Compound	Symmetry	System	Method	Remark	Result
Ni2Al3	P-3m1, #164	(0001) facet, outer planes as cut: Ni/Al/Al/Ni at depths of 0.0/1.0/2.4/3.5 Å, axes: 4.0 × 4.0 × 4.9 Å	optB88-vdW//rev-vdW-DF2	not checked against measurements	electron work function 4.45 eV
the aqueous cleavage of the Si-O bond of Si(OH)3-OGa(OH)2(H2O) (a cluster model of a silicate of Ga) by HF	-	3 further explicit waters, etchant at 1 mol/L, associative path	PBE0-D3(BJ)/SMD//B3LYP-D4	this method missed its lab check; includes the metal's uptake of water; the metal may hold too few waters; forms with a further bridge, which can be much lower, were left out	relative free energy of the product complex (PC) at 25 °C, with the sum of the isolated reactants set to zero -17.7 kJ/mol
a-InGaZnO4 with OH coverage of 6.9 nm⁻²	-	Cl atom (in Cl3Ti; bonded to Ti; one of 2 alike) of the adsorbed product of the step O-H* + TiCl4 → O-TiCl3* + HCl, at a coverage of 0.86/nm²	HSE06 ΔSCF on r2SCAN+rVV10 geometries	not checked against measurements; one small patch, and a learned potential made the glass; the surface is metastable, as it has a lower form; the product may have lower forms	Cl 2p3/2 XPS chemical shift referenced to the Cl atom bonded to Ti in the free TiCl4 molecule -2.53 eV
amorphous HfO2 with 6.7×10¹⁴ OH/cm²	-	reaction O-H* + SiMe3(OMe) → O-SiMe3* + MeOH (SiMe3(OMe) = methoxytrimethylsilane), 1.19 nm² supercell, gas pressure 10 Pa	transition-state theory on HSE06-D3(BJ)//r2SCAN+rVV10	r2SCAN+rVV10 missed its lab check on sticking probabilities; one patch of a glass that a learned potential made	log10 of the net rate per site in s⁻¹ at 150 °C, ignoring competing reactions -1.6; log10 of the net rate per site in s⁻¹ at 250 °C, ignoring competing reactions -1.1; log10 of the net rate per site in s⁻¹ at 350 °C, ignoring competing reactions -1.4; log10 of the net rate per site in s⁻¹ at 450 °C, ignoring competing reactions -1.6